Simulation summary

At the LDA level, the (110) surface of CaLaNiCu (Amm2) (7.1 Å film) shows a mean density of states in a window of roughly ±0.2 eV centred on EF of 0.677 states/eV per atom.

According to r2SCAN+SOC, simple cubic Po (311) (11.9-Å-thick slab) has a mean density of states in a window of roughly ±0.2 eV centred on EF of 0.539 states/eV per atom.

According to LDA, Ti2TaRu3 (Cmmm) has a mean density of states in a window of roughly ±0.2 eV centred on EF of 0.695 states/eV per atom.

At the PBEsol level, Y6Au5Sn (010) (Cmmm) (22.8-Å-thick slab) shows a mean density of states in a window of roughly ±0.2 eV centred on EF of 0.689 states/eV per atom.

At the PBEsol level, RhCo2Ni (11-20) (P3m1) (3.8-Å-thick slab) shows a mean density of states in a window of roughly ±0.2 eV centred on EF of 1.410 states/eV per atom, a spin polarization ratio near the Fermi energy of -52.26 % and a largest local spin magnetic moment μ_spin of 1.992 Bohr magnetons.

According to LDA, V4GeSiN2 (P-6m2) has a mean density of states in a window of roughly ±0.2 eV centred on EF of 0.840 states/eV per atom.

At the LDA level, MgV4AlC2 (11-20) (P-6m2) (7.3-Å-thick slab) shows a mean density of states in a window of roughly ±0.2 eV centred on EF of 0.849 states/eV per atom.

According to PBEsol, ScCo6Ge6 (10-11) (P6/mmm) (7.5-Å-thick slab) has a mean density of states in a window of roughly ±0.2 eV centred on EF of 0.842 states/eV per atom.

At the LDA level, Ru3Ir2Co (10-10) (P-3m1) (9.2-Å-thick slab) shows a mean density of states in a window of roughly ±0.2 eV centred on EF of 1.416 states/eV per atom, a spin polarization ratio near the Fermi energy of -6.25 % and a largest local spin magnetic moment μ_spin of 1.313 Bohr magnetons.

At the r²SCAN level, a (11-20) film of BaRhCu2 (about 8 Å thick (on the ordered crystal's own axes)) shows a mean density of states in a window of roughly ±0.2 eV centred on EF of 0.503 states/eV per atom.

According to BLYP, W2Pt4Ni3 (100) (C2/m) (8.1-Å-thick slab) has a mean density of states in a window of roughly ±0.2 eV centred on EF of 0.891 states/eV per atom.

According to r²SCAN, a (110)-oriented film of LaAgCu (around 8 Å in thickness, indices relative to the ordered structure's axes) has a mean density of states in a window of roughly ±0.2 eV centred on EF of 0.709 states/eV per atom.

According to HSE06, MnFeNi2 (11-20) (R3m) (7.3-Å-thick slab) (remark: doubtful: the result may owe much to the strain of another method's geometry) has a mean density of states in a window of roughly ±0.2 eV centred on EF of 0.228 states/eV per atom, a spin polarization ratio near the Fermi energy of 19.61 % and a largest local spin magnetic moment μ_spin of 4.055 Bohr magnetons.

According to HSE06, the (001) surface of Ti4W (P21/m) (20.7 Å film) has a mean density of states in a window of roughly ±0.2 eV centred on EF of 0.750 states/eV per atom.

At the WC level, TaPd (P4/mmm) shows a mean density of states in a window of roughly ±0.2 eV centred on EF of 0.759 states/eV per atom, a Fermi velocity averaged over the Fermi surface of 5.319 10⁵ m/s, a Hill-averaged shear modulus GH of 78.50 GPa, a Hill Young's modulus EH of 211.5 GPa, a C11 of 408.6 GPa and a C12 of 112.4 GPa.

According to r2SCAN+D3(BJ)-ATM, VAgAl2 (110) (P4/mmm) (5.8-Å-thick slab) (remark: doubtful) has a mean density of states in a window of roughly ±0.2 eV centred on EF of 0.518 states/eV per atom, a spin polarization ratio near the Fermi energy of -15.86 % and a largest local spin magnetic moment μ_spin of 1.980 Bohr magnetons.

According to PBEsol, the (11-20) surface of SrMgGa4 (P6/mmm) (9.1 Å film) (remark: doubtful) has a mean density of states in a window of roughly ±0.2 eV centred on EF of 0.442 states/eV per atom.

According to r2SCAN+D3(BJ), TaWS3Te (Cm) has a mean density of states in a window of roughly ±0.2 eV centred on EF of 0.483 states/eV per atom.

According to optB88-vdW, CuAsSe (100) (Pnma) (11.6-Å-thick slab) has a mean density of states in a window of roughly ±0.2 eV centred on EF of 0.053 states/eV per atom.

According to PBEsol, BaMnPF (100) (P4/nmm) (3.9-Å-thick slab) has a mean density of states in a window of roughly ±0.2 eV centred on EF of 0.474 states/eV per atom, a spin polarization ratio near the Fermi energy of -71.70 % and a largest local spin magnetic moment μ_spin of 2.509 Bohr magnetons.

At the PBEsol level, a (100)-oriented film of PdZrAs2 (around 8 Å in thickness, indices relative to the ordered structure's axes) shows a mean density of states in a window of roughly ±0.2 eV centred on EF of 0.689 states/eV per atom.

At the HSEsol level, a (100)-oriented film of NbNi8 (around 11 Å thick, {110} surface in the parent cubic setting, substitutional Co on the outermost Ni sites) shows a mean density of states in a window of roughly ±0.2 eV centred on EF of 0.281 states/eV per atom, a spin polarization ratio near the Fermi energy of 4.36 % and a largest local spin magnetic moment μ_spin of 2.253 Bohr magnetons.

At the r²SCAN level, the (0001) surface of Co3Al4 (R-3m) (6.4 Å film) shows a mean density of states in a window of roughly ±0.2 eV centred on EF of 0.682 states/eV per atom.

At the HSE06 level, a (10-10)-oriented film of Mn3Sn (thickness ≈ 9 Å, Ge substituted for the outermost Sn) shows a mean density of states in a window of roughly ±0.2 eV centred on EF of 0.343 states/eV per atom, a spin polarization ratio near the Fermi energy of -26.96 % and a largest local spin magnetic moment μ_spin of 3.837 Bohr magnetons.

At the PBEsol level, CuSbS2 (C2/c) shows a mean density of states in a window of roughly ±0.2 eV centred on EF of 0.214 states/eV per atom.

According to r²SCAN, WRu5 (10-10) (P-62m) (16.3-Å-thick slab) has a mean density of states in a window of roughly ±0.2 eV centred on EF of 1.004 states/eV per atom.

At the HSE06 level, a (110)-oriented film of Cr3Pd2 (thickness ≈ 8 Å, V substituted for the outermost Cr) shows a mean density of states in a window of roughly ±0.2 eV centred on EF of 0.604 states/eV per atom.

At the PBEsol level, the (11-20) surface of ZrTiAs2 (R3m) (3.7 Å film) shows a mean density of states in a window of roughly ±0.2 eV centred on EF of 0.803 states/eV per atom.

According to r2SCAN+SOC, Pd8Au2Te (110) (C2/m) (3.9-Å-thick slab) has a mean density of states in a window of roughly ±0.2 eV centred on EF of 1.020 states/eV per atom.

At the LDA level, MgScGa (001) (Pnma) (12.4-Å-thick slab) shows a mean density of states in a window of roughly ±0.2 eV centred on EF of 0.883 states/eV per atom.

At the HSE06 level, MgTi4Rh5 (110) (P4/mmm) (8.8-Å-thick slab) shows a mean density of states in a window of roughly ±0.2 eV centred on EF of 0.331 states/eV per atom.

At the r²SCAN level, MgLa2Co2 (C2/m) shows a mean density of states in a window of roughly ±0.2 eV centred on EF of 0.633 states/eV per atom.